Computed values

crystal	space group	case	functional	result
breathing pyrochlore CuInCr4S8	-	-	LDA	magnetic moment 0.8 μB per atom
Rb4PtPdF12	R-3m	-2.4% equibiaxial strain in (0001)	PBE	lattice constant a 6.090 Å; lattice constant c 31.23 Å; density 4.327 g/cm³; mean distance to the nearest neighbour 2.202 Å; shortest distance from F to its first shell of neighbours 1.948 Å; longest distance from F to its first shell of neighbours 1.968 Å
ordered Sr0.5Ca0.5TiO3	I-42m	shear strain of +1.5% between the [100] and [001] directions	vdW-DF2	electron effective mass 0.81 electron masses
fluorite CaF2	-	under uniaxial strain of -1% in the [001] direction	PBE+D3(BJ)	energy relative to the unstrained cell 0.785 meV/atom; uniaxial stress, positive in tension -1.422 GPa
ordered CuAl0.5Ga0.5S2	I-4	-1% equibiaxial strain in (001)	PBE	lowest optical phonon at the zone centre (negative if imaginary) 80.09 cm⁻¹
Sn3PtSe8	P-3m1	+1.6% equibiaxial strain in (0001)	PBE0	calculated smallest direct gap 1.874 eV
Al2InGaO6	P-6m2	-	PBEsol	volume 11 Å³ per atom
FeCoNi2	R-3m	-1% equibiaxial strain in (0001)	AM05	calculated band gap 0.0 eV